Formula; Symmetry; Functional; Result
InHfSe2; R3m, #160; r2SCAN+rVV10; "reflectivity for light of wavelength 450 nm 39 %; reflectivity for light of wavelength 550 nm 38 %; reflectivity for light of wavelength 633 nm 26 %; reflectivity for light of wavelength 650 nm 22 %"
La8IrAg2; C2/m, #12; r²SCAN; "imaginary part of the interband dielectric function at 0.5 eV 84; imaginary part of the interband dielectric function at 0.75 eV 64; imaginary part of the interband dielectric function at 1 eV 49; imaginary part of the interband dielectric function at 1.25 eV 42; imaginary part of the interband dielectric function at 1.5 eV 36; imaginary part of the interband dielectric function at 2 eV 21"
C15 ZrFe2; -; r²SCAN; "absorption cross section per unit volume of a small sphere in water from 400 to 700 nm 13 μm²/μm³; absorption cross section per unit volume of a small sphere in water from 700 to 1350 nm 3.4 μm²/μm³"
Rb3Tl3PbCl8; R-3m, #166; r2SCAN+rVV10; "Rb 4p orbital occupancy per atom 6.0; centre of gravity of the occupied Rb 4p states with respect to the top of the valence band -9.05 eV; Tl 6s orbital occupancy per atom 1.9; centre of gravity of the occupied Tl 6s states with respect to the top of the valence band -2.84 eV; Tl 6p orbital occupancy per atom 0.7; Pb 6s orbital occupancy per atom 2.0"
Ba4SbTe2; I41/amd, #141; r2SCAN+rVV10; "5d-projected local density of states at the Fermi level per eV per barium atom 0.37; 5s-projected local density of states at the Fermi level per eV per antimony atom 0.001; 5p-projected local density of states at the Fermi level per eV per antimony atom 0.012; 5s-projected local density of states at the Fermi level per eV per tellurium atom 0.010; 5p-projected local density of states at the Fermi level per eV per tellurium atom 0.013"
La2Ru2Cu; Immm, #71; r²SCAN; mean imaginary part of the interband dielectric function from 800 to 2500 nm 31
HfFeSi2; Pnma, #62; r²SCAN; calculated band-gap energy (incl. SOC) 0.00 eV
C22H10Cl2F2O4; P21/c, #14; r2SCAN+rVV10; "energy above hull (E_hull) 281 meV per atom; cohesive energy per atom 5.49 eV atom⁻¹; mass density 1.71 g/cm³"
NbNiP2; Pnma; r²SCAN; "Nb 4d orbital occupancy per atom 4.4; centre of gravity of the occupied Nb 4d states with respect to the Fermi energy -3.48 eV; Ni 3d orbital occupancy per atom 8.8; centre of gravity of the occupied Ni 3d states with respect to the Fermi energy -2.84 eV; P 3p orbital occupancy per atom 3.6; centre of gravity of the occupied P 3p states with respect to the Fermi energy -4.62 eV"
dilead trioxide; Pnma, #62; r²SCAN; "mean Bader effective charge Q_B of Pb 1.76 e; mean Bader effective charge Q_B of O -1.18 e"
NiFe3Sn2(PO4)6; R3; r2SCAN+U; calculated energy gap 0.6 eV
Ba2AuO2Br; R-3m, #166; r2SCAN with spin–orbit coupling; "spin-orbit-induced spin splitting in the valence band 0.00 meV; k-linear spin-splitting coefficient of the valence band 0.00 eV Å; CB spin splitting 0.00 meV; k-linear conduction-band spin-splitting coefficient 0.00 eV Å"
Ca3InN; Pm-3m, #221; r²SCAN; "wavelength of the dip in R(λ) 470 nm; reflectance at the dip 15 %"
Ta2Ru3Pd3; Pmmm, #47; r²SCAN; "44 component of the elastic stiffness tensor in Voigt notation 179 GPa; 55 component of the elastic stiffness tensor in Voigt notation 182 GPa; 66 component of the elastic stiffness tensor in Voigt notation 168 GPa"
Ni8P2S; C2/m, #12; r²SCAN; "unscreened Drude plasma energy 3.62 eV; minimum unscreened plasma energy over polarizations 3.02 eV; first (lowest) plasmon energy 21.28 eV; plasmonic FOM (−Re ε/Im ε) at 633 nm 0.20; α_s (opaque sample) 41 %; visible light transmission (VLT) through a 10 nm film 27 %"
Y6GaTe5; C2/m, #12; r2SCAN+rVV10; "average QTAIM atomic volume of Y 17.3 Å^3; average QTAIM atomic volume of Ga 36.1 Å^3; average QTAIM atomic volume of Te 40.8 Å^3"